Simulation summary

* orthorhombic WMoRu$_{5}$Co [Amm2], gallium-for-cobalt substitution, 1 out of 4: DFT-HSE06 substitution energy -1.41 eV
* trigonal Pt$_{5}$Se$_{6}$Te$_{4}$ [P$\bar{3}$m1], niobium-for-platinum substitution (next to 3 Se and 3 Te), 1 out of 20: DFT (LDA) (remark: doubtful: it includes the strain energy of another functional's geometry) substitution energy 0.64 eV
* orthorhombic ZrI$_{2}$Cl [Ama2], tantalum-for-zirconium substitution, 1 out of 8: PET-MAD-S 1.6 (machine-learned potential) (remark: doubtful: it includes the strain energy of another functional's geometry) substitution energy 2.96 eV
* rhombohedral B$_{4}$PAs$_{2}$Sb [R3m], silicon-for-boron substitution (next to 4 As), 1 out of 16: optB88-vdW (remark: doubtful: it includes the strain energy of another functional's geometry) substitution energy 1.82 eV
* HfZrAsP [P-6m2], Cl substituting for P, 1 in 8: DFT-HSE06 substitution energy 2.48 eV
* trigonal SrAgCu$_{2}$Sb$_{2}$ [P$\bar{3}$m1], hafnium-for-strontium substitution, 1 out of 4: r2SCAN+D3(BJ)+SOC (remark: doubtful: it includes the strain energy of another functional's geometry) substitution energy 1.85 eV
* tetragonal Ba$_{2}$Pd$_{4}$Sn$_{3}$Bi [P$\bar{4}$m2], magnesium-for-tin substitution (4-fold site), 1 out of 9: DFT-HSE06 substitution energy 0.05 eV
* Rh7Pt [Fm-3m], Pd substituting for Pt, 1 in 4: DFT-r2SCAN substitution energy 0.45 eV
* orthorhombic Ag$_{3}$AsS$_{4}$ [Pmn2$_{1}$], sodium-for-silver substitution (site 2 of 2), 1 out of 12: PET-OMAD-S (machine-learned potential) substitution energy -1.59 eV
* CoAg2Al2 [I4mm], In substituting for Al (12-fold site), 1 in 10: DFT-r2SCAN substitution energy 0.34 eV
* rhombohedral Lu$_{2}$C$_{3}$N$_{6}$ [R32], phosphorus-for-nitrogen substitution, 1 out of 24: DFT-r2SCAN substitution energy 2.15 eV
* cubic Hf$_{6}$InSb [Pm$\bar{3}$], tin-for-antimony substitution, 1 out of 4: PET-OMat-S (machine-learned potential) substitution energy 0.09 eV
* orthorhombic Cu$_{2}$GeS$_{3}$ [Cmc2$_{1}$], silicon-for-germanium substitution, 1 out of 6: DFT-HSE06 substitution energy -0.88 eV
* InGaAl2Sb4 [P-42m], Ge substituting for In, 1 in 6: SOGGA11 (remark: doubtful: it includes the strain energy of another functional's geometry) substitution energy 0.35 eV
* stannite-type Cu2HgSnTe4, Ni_Sn defect, 1 in every 4 substituted: PET-OMat-S (machine-learned potential) substitution energy 0.83 eV
* spinel Mg$_{2}$GeO$_{4}$, iron-for-magnesium substitution, 1 out of 16: DFT-HSE06 substitution energy 2.51 eV
* hexagonal WSnS$_{2}$Se$_{2}$ [P$\bar{6}$m2], indium-for-tin substitution, 1 out of 4: DFT (LDA) (remark: doubtful: it includes the strain energy of another functional's geometry) substitution energy -0.08 eV
* monoclinic Ti$_{2}$Pd$_{3}$ [C2/m], magnesium-for-palladium substitution (next to 7 Pd and 5 Ti), 1 out of 18: PET-MAD-S 1.6 (machine-learned potential) substitution energy 1.09 eV
* rock-salt AlN, chromium-for-aluminum substitution, 1 out of 27: PET-OMat-S+D3(BJ) (machine-learned potential) substitution energy 1.97 eV
* rhombohedral Hg$_{3}$ZnSTe$_{3}$ [R3m], indium-for-zinc substitution, 1 out of 4: PET-OMat-S (machine-learned potential) substitution energy 0.23 eV
* orthorhombic La$_{2}$TiRh$_{4}$Si$_{3}$ [C222], lead-for-silicon substitution (4-fold site), 1 out of 9: DFT-r2SCAN substitution energy 1.44 eV
* tetragonal Ti$_{2}$Pd$_{9}$Al [P4/mmm], silicon-for-aluminum substitution, 1 out of 4: r2SCAN+SOC (remark: doubtful: it includes the strain energy of another functional's geometry) substitution energy 0.95 eV
* tetragonal TiAu$_{2}$ [I4/mmm], silicon-for-gold substitution, 1 out of 18: DFT-r2SCAN substitution energy 1.24 eV
* tetragonal YMnPt$_{6}$ [P4/mmm], silver-for-platinum substitution (next to 4 Mn and 8 Pt), 1 out of 24: DFT-r2SCAN substitution energy 0.64 eV